formula	functional	calculated band gap [eV]
CrB-type AlHf	r²SCAN+rVV10	0.00